Computed values

At the r2SCAN meta-GGA level, potassium copper phosphate in Pbca shows an electron m* (∥ a) of 3.6 m_0 and an electron effective mass along [010] of 14 m_0. At the r2SCAN meta-GGA level, Ca3Ga4Rh2 in C2/m shows an EFG Vzz (Rh) of 5.25 ×10²¹ V/m² and a quadrupole asymmetry parameter for rhodium of 0.05. According to r2SCAN+rVV10 shifted to the HSE06 gap, BiK2PuSe4 in P2/m has a static refractive index n(0) of 2.49, an optical dielectric constant of 6.20, an optical constant n at 589 nm of 2.71, a long-wavelength Δn of 0.251, a 589 nm birefringence of 0.438 and a direct absorption onset at α = 1 μm⁻¹ of 2.29 eV. According to r2SCAN meta-GGA, F4SrZn in I4/mcm has a computed bandgap of 5.15 eV. At the r2SCAN meta-GGA level, CoGaNi14 in Amm2 shows a nearest-neighbour spacing d(Ni–Ni) of 2.45 Å, a nearest-neighbour Co–Ni distance of 2.46 Å and a nearest-neighbour Ni–Ga distance of 2.47 Å. According to r2SCAN meta-GGA, CPdV2 in R-3m has a nearest-neighbour V–C distance of 1.99 Å and a nearest-neighbour V–Pd distance of 2.74 Å. According to r2SCAN meta-GGA, CoSc2Zn in Fm-3m has an E_f of -0.33 eV atom⁻¹. At the HSE06 hybrid DFT level, Mg3Si4Sr2 in C2/m shows a computed bandgap of 0.00 eV. At the r2SCAN+U level, SmMn2O5 in Pbam shows an E_f of -2.65 eV atom⁻¹. At the r2SCAN meta-GGA level, Be3MnTi4 in P4/mmm shows an EFG Vzz (Mn) of 2.82 ×10²¹ V/m², a quadrupole asymmetry parameter for manganese of 0.00, a Mn NQCC (absolute value) of 22.5 MHz and a highest-frequency Mn NQR line of 6.76 MHz. At the r2SCAN+SOC level, K2NiSe4V in Fddd shows a μ_orb of Ni (spins ∥ b) of 0.040 Bohr magnetons, a μ_orb of V (spins ∥ b) of 0.004 Bohr magnetons, an orbital contribution to the Ni magnetic moment with spins oriented along the a axis of 0.038 Bohr magnetons and an orbital contribution to the V magnetic moment with spins oriented along the a axis of -0.011 Bohr magnetons. At the HSE06 hybrid DFT level, CsAcCoO4 in P21/m shows a largest unsigned sphere-projected magnetic moment among cobalt sites of 3.02 Bohr magnetons and a largest unsigned sphere-projected magnetic moment among oxygen sites of 0.43 Bohr magnetons.